{"compound": "CoSi", "space_group": "P213, no. 198", "system": "hydrogen trapped by the silicon vacancy, H at a site neighboring 3 Co", "method": "r2SCAN+rVV10 on rescaled r2SCAN geometries", "remark": "not checked against measurements", "binding energy of interstitial hydrogen to the vacancy excluding ZPE (positive for attraction) [eV]": 1.41, "E_b(H–vacancy) for interstitial H (positive = bound, incl. r²SCAN ZPE) [eV]": 1.43}
{"compound": "beta-Ga2O3", "space_group": "C2/m", "system": "Ca on Ga's site next to interstitial H, on the Ga site with 6 O neighbours at a mean 2.00 Å, net spin 1 μB at charge +1 and 0 μB at charge 0", "method": "DFT-r2SCAN", "remark": "one charge would lose its carrier to a band", "mass-weighted displacement ΔQ between charge states +1 and 0 [amu^½ Å]": 0.81, "maximum atomic displacement between charge states +1 and 0 [Å]": 0.04}
{"compound": "HfS2 (P-3m1) with Nb on 11.1% of the Hf sites (1.7×10²¹ cm⁻³)", "system": "bulk layered crystal, periodic array of neutral dopants, at the undoped r2SCAN+rVV10 lattice, no spin-orbit coupling", "method": "TASK on r2SCAN+rVV10 geometries", "remark": "not checked against measurements; its carriers are neither clearly free nor bound", "calculated E − E_VBM of the second-lowest majority-spin impurity band in the gap, band average [eV]": 1.60, "calculated minimum energy of the second-lowest majority-spin defect band within the gap, measured from the valence-band edge [eV]": 1.39, "calculated upper band edge of the second-lowest majority-spin defect band in the gap, relative to the valence band top [eV]": 1.67, "fractional occupancy of the second-lowest impurity band in the band gap, majority spin [%]": 0.0, "Nb site projection of the second-lowest spin-majority in-gap defect band [%]": 63, "2nd-lowest majority-spin in-gap IB weight on Nb's neighbors [%]": 14}
{"compound": "amorphous InGaZnO_x (In/Ga/Zn molar ratio 5/1/6)", "system": "Ga atom (bonded to 4 O; 3.61 Å from the defect) at an O vacancy (charge 0; the missing O was bonded to 3 In; nearest metals In at 1.5 Å, In at 2.2 Å, In at 2.6 Å, In at 3.5 Å and Zn at 3.5 Å)", "method": "HSE06 on r2SCAN geometries", "remark": "such values missed their lab check; a learned potential made the glass; includes a lasting rearrangement of the glass", "C_Q(⁷¹Ga) [MHz]": 27.0}
{"compound": "MgO", "system": "diffusion of interstitial Pt, path: the lowest for long-range travel, charge +2", "method": "DFT-PBEsol", "remark": "not checked against measurements", "lowest principal value of the migration dipole tensor, P_saddle − ⟨P_ground⟩ with the ground state averaged over its orientations (positive when it dilates the lattice) [eV]": -10.5, "middle principal value of the elastic dipole difference between the transition state and the orientational average of the ground state, positive for expansion [eV]": 2.2, "largest eigenvalue of ΔP_ij = P_ij(saddle) − ⟨P_ij(ground state)⟩ averaged over orientations (positive for lattice expansion) [eV]": 5.4}
{"compound": "SiH3SiH* → SiH3* + SiH* on the Si-terminated ZrSi2(021) surface (c < a < b)", "method": "r2SCAN+rVV10//rev-vdW-DF2", "remark": "the same calculation in rev-vdW-DF2 missed its lab check; a bond is so stretched that an adsorbate may be little more than its pieces; the barrier may be far too high, as the path may not begin at the reactant's lowest pose; the path may not begin at the reactant's pose", "E_TS − E_IS, with the adsorbed reactant as initial state [eV]": 0.53}
{"compound": "IrO2", "space_group": "P42/mnm, no. 136", "system": "Mo diffusion via vacancies, on the Ir sublattice, in a pair with one Ir vacancy", "method": "PBEsol on r2SCAN geometries", "remark": "not checked against measurements; a lower path may be missing; activation energies built on it missed their lab check", "3D migration barrier [eV]": 5.40, "E_saddle,max (solute hops) − E_min (solute–vacancy pair) [eV]": 4.86}
{"compound": "reaction Rh(CH2CHCH2)(CO)2* → Rh(CO)2* + CH2CHCH2* on Si-terminated MnP-type RhSi(011) (axes b < a < c) precovered with 3.8 N(CH3)2 per nm²", "system": "simulation cell of 1.58 nm² in the surface plane", "method": "harmonic transition-state theory on r2SCAN+rVV10//rev-vdW-DF2", "remark": "the same calculation in rev-vdW-DF2 missed its lab check on clean surfaces' barriers; the saddle is mainly another motion than the bond's breaking; may be too fast, as any rise to the separated fragments isn't counted", "log10(k_1/s⁻¹), forward step, T = 200 °C": 6.0, "log10(k_1/s⁻¹), forward step, T = 300 °C": 7.5, "log10(k_1/s⁻¹), forward step, T = 400 °C": 8.5, "log10(reaction probability per collision from the gas) at 300 °C, site blocking by the layer ignored": 0.0}
{"compound": "amorphous gallium zinc oxide with an atomic Ga:Zn ratio of 1:1", "system": "O atom (bonded to 2 Ga and 1 Zn; 3.25 Å from the defect) at an O vacancy (charge 0; the missing O was bonded to 1 Ga and 2 Zn; nearest metals Ga at 1.4 Å, Zn at 1.5 Å, Zn at 1.8 Å, Ga at 3.3 Å and Ga at 3.4 Å)", "method": "DFT-r2SCAN", "remark": "such values missed their lab check; a learned potential made the glass; the sign means little, as η is near 1", "¹⁷O C_Q [MHz]": 3.51, "quadrupolar asymmetry parameter η_Q": 0.98}
{"compound": "amorphous InGaZnO_x (In/Ga/Zn molar ratio 1/3/2)", "system": "Zn atom (bonded to 5 O; 3.57 Å from the defect) at interstitial H (charge -1; as H on metal; nearest metals Zn at 1.6 Å, Ga at 1.9 Å, Ga at 2.7 Å, Zn at 2.7 Å and Zn at 3.6 Å)", "method": "DFT-r2SCAN", "remark": "not checked against measurements; a learned potential made the glass; usually not the lowest form at this charge; without the cell's charged background, about 0.2 eV higher per unit of positive charge; with the core hole its sign may differ", "initial-state chemical shift of the Zn 1s binding energy from its mean in the defect-free film [eV]": -0.33, "initial-state Zn 1s core-level binding energy shift relative to the same atom in the defect-free structure [eV]": 0.00}
{"compound": "S at a regular Si–Si bond near the interface of SiO2 on Si0.5Ge0.5(001) held at the Si lattice constant by strain", "system": "1.6 Å from interface 1 on the Si0.5Ge0.5 side", "method": "DFT-HSE06", "remark": "one site in one model; not checked against measurements", "E_b(S) at constant q = 0 (vs. free S atom, E_b > 0 means bound) [eV]": 3.54, "sulfur binding energy referenced to the free atom (Fermi energy at the Si0.5Ge0.5 valence-band maximum, positive if favourable) [eV]": 3.54, "binding energy relative to an isolated S atom with the Fermi level at midgap of Si0.5Ge0.5 (positive = bound) [eV]": 3.54, "energy gain on capture of a neutral S atom from vacuum (Fermi level at the Si0.5Ge0.5 conduction-band minimum, positive if exothermic) [eV]": 3.54}
{"compound": "monoclinic ZrO2", "space_group": "P21/c, no. 14", "system": "C at the O position next to Ta at the Zr position, charge -1, on the O site with 4 Zr at 2.15 to 2.27 Å, atom: Ta with 1 C at 1.98 Å and 6 O at 2.01 to 2.27 Å, part of the defect", "method": "PBEsol ΔSCF on r2SCAN geometries", "remark": "such values missed their lab check, which had only other elements; the frozen core may make Ta's shifts 10 to 20% too large", "Ta 4f core-level binding energy shift relative to substitutional Ta on the Zr site in charge state +1 [eV]": -1.74}
{"compound": "cubic Y2O3", "system": "Cu at the Y position, charge -1, spin 1/2, on the Y site with 6 O at a mean 2.28 Å, about C1 symmetry, nucleus: Y with 6 O at 2.24 to 2.33 Å, 3.57 Å from the atom with the most spin", "method": "r2SCAN on HSE06 geometries", "remark": "hardly checked against measurements for such a metal; the isotropic part lacks core polarization", "⁸⁹Y Fermi contact coupling a_iso [MHz]": -1.42, "anisotropic ⁸⁹Y hyperfine parameter b (A∥ = a + 2b) [MHz]": -0.26}
{"compound": "gaseous GaBr3(OMe2)", "system": "name: tribromo(dimethyl ether)gallium", "method": "G0W0@ωB97X-D3(BJ)//ωB97X-D3(BJ)", "remark": "not checked against measurements", "vertical ionization energy from occupied level 8 (counted from the HOMO, degenerate levels as one) [eV]": 13.8, "vertical ionization energy from occupied level 9 (counted from the HOMO, degenerate levels as one) [eV]": 15.0, "vertical ionization energy from occupied level 10 (counted from the HOMO, degenerate levels as one) [eV]": 15.2, "vertical ionization energy from occupied level 11 (counted from the HOMO, degenerate levels as one) [eV]": 15.7, "vertical ionization energy from occupied level 12 (counted from the HOMO, degenerate levels as one) [eV]": 17.8, "vertical ionization energy from occupied level 13 (counted from the HOMO, degenerate levels as one) [eV]": 17.9}
{"compound": "bimolecular oxidative-addition reaction between RhH(CO)3(g) and CH3OH(g) producing RhH2(CH3O)(CO)3(g)", "method": "ωB97M-V//ωB97X-D3(BJ)", "remark": "this method missed its lab check on transition metals' reaction enthalpies", "enthalpy change of the reaction at 298 K [kJ mol⁻¹]": 71.7, "Gibbs free energy change for the reaction at 100 °C and 1 bar [kJ mol⁻¹]": 135.0, "Gibbs free energy change for the reaction at 200 °C and 1 bar [kJ mol⁻¹]": 152.4, "Gibbs free energy change for the reaction at 300 °C and 1 bar [kJ mol⁻¹]": 169.8, "Gibbs free energy change for the reaction at 400 °C and 1 bar [kJ mol⁻¹]": 187.0}
{"compound": "HCOOH adsorbed on Rh(111) precovered with 1.3 hfac per nm²", "system": "1.57 nm² cell, hfac: hexafluoroacetylacetonate", "method": "rev-vdW-DF2", "shortest O–Rh bond length between adsorbate and surface [Å]": 2.14, "longest O–C bond in the adsorbed species [Å]": 1.30, "C-H bond length of the adsorbed species [Å]": 1.10, "O-H bond length of the adsorbed species [Å]": 1.01}
{"compound": "ordered AlSb0.5As0.5", "space_group": "P-4m2, no. 115", "system": "C at the Al position, ordered compound, μ_i set to the pure elements", "method": "DFT-HSE06", "remark": "not checked against measurements", "ΔH_f (E_F = E_VBM + E_g/2) [eV]": 5.07, "lowest-formation-energy charge state at midgap [e]": 1, "defect formation energy ΔH_D,q (q = +1, E_F = E_V) [eV]": 4.39, "defect formation energy ΔH_D,q (q = 0, E_F = E_V) [eV]": 5.29, "defect formation energy ΔH_D,q (q = -1, E_F = E_V) [eV]": 6.50}
{"compound": "PF3 adsorbed on the Si-terminated Mo5Si3(110) surface", "method": "detailed balance with unit sticking on optB88-vdW//rev-vdW-DF2", "remark": "the same calculation in rev-vdW-DF2 missed its lab check on binding energies", "log10 of the desorption rate constant in s⁻¹ at 200 °C": 4.4, "log10 of the desorption rate constant in s⁻¹ at 300 °C": 6.4, "log10 of the desorption rate constant in s⁻¹ at 400 °C": 7.9}
{"compound": "Si", "system": "substitutional Zn atom next to an interstitial Li atom, q = 0, S = 1/2, approximately C1 symmetry", "method": "DFT-HSE06", "remark": "probably depends on the cell's size", "net unpaired spin on all lithium atoms combined [electrons]": 0.01, "net unpaired spin on all silicon atoms combined [electrons]": 0.90, "net unpaired spin on all zinc atoms combined [electrons]": 0.09}
{"compound": "Re interstitial in a-W50Si20N30", "system": "geometry-optimized from the largest cavities, site average", "method": "PBEsol on r2SCAN geometries", "remark": "the same calculation in r2SCAN missed its lab check; a learned potential made the glass; an estimate, as the glass settled further at some sites; a lower path may be missing; single hops understate the barrier to diffusion", "solution energy at the saddle point of the lowest-barrier hop, relative to bulk Re [eV]": 2.29}
{"compound": "m-HfO2(-111) chlorinated to 9.2 Cl per nm²", "system": "ligand transfer Cl* + HI → I* + HCl, which hands I to a top Hf atom (originally bonded to 4 O and 3 Cl), lateral cell area of 1.31 nm²", "method": "HSE06-D3(BJ)//r2SCAN+rVV10", "remark": "not checked against measurements; a far lower form of the product probably exists; includes the strain of a crowded layer; the product has a lower form", "reaction energy ΔE = E(separated products) − E(separated reactants) [eV]": 1.51, "product desorption energy [eV]": 0.69}
{"compound": "amorphous In-Ga-Zn oxide (In:Ga:Zn = 2:3:1)", "system": "In atom (bonded to 4 O and 1 H; to 4 O without the defect; 1.87 Å from the defect) at an O vacancy holding two H (charge +2; as one H on metal and a hydroxyl; the missing O was bonded to 2 In and 1 Ga; nearest metals Ga at 1.8 Å, In at 2.1 Å, In at 2.5 Å, Ga at 2.9 Å and Zn at 3.1 Å)", "method": "DFT-r2SCAN", "remark": "not checked against measurements; a learned potential made the glass; without the cell's charged background, about 0.2 eV higher per unit of positive charge; with the core hole its sign may differ", "initial-state chemical shift of the In 1s binding energy from its mean in the defect-free film [eV]": 0.93, "initial-state In 1s core-level binding energy shift relative to the same atom in the defect-free structure [eV]": 0.95}
{"compound": "Sb in place of one Mo atom 4.6 Å below the Si-terminated hexagonal MoSi2(10-11) surface", "method": "rev-vdW-DF2", "h_Sb above the clean-surface top atomic plane [Å]": -4.35, "distance of Sb from the ideal lattice position [Å]": 0.24, "distance between Sb and the closest Si atom [Å]": 2.63, "distance between Sb and the closest Mo atom [Å]": 3.01, "Bader net atomic charge Q(Sb) [e]": 0.17, "maximum displacement of the host atoms [Å]": 0.44}
{"compound": "formation of W(BCl2O)ClF4 from WOF4 and BCl3 via gas-phase addition", "method": "transition-state theory with Eckart tunneling on PW6B95-D3(BJ)//ωB97X-D3(BJ)", "remark": "not checked against measurements; may be far slower at low pressure", "log10 of the high-pressure-limit rate constant (cm³ molecule⁻¹ s⁻¹) at 100 °C": -21.9, "log10 of the high-pressure-limit rate constant (cm³ molecule⁻¹ s⁻¹) at 200 °C": -20.3, "log10 of the high-pressure-limit rate constant (cm³ molecule⁻¹ s⁻¹) at 300 °C": -19.3, "log10 of the high-pressure-limit rate constant (cm³ molecule⁻¹ s⁻¹) at 400 °C": -18.5}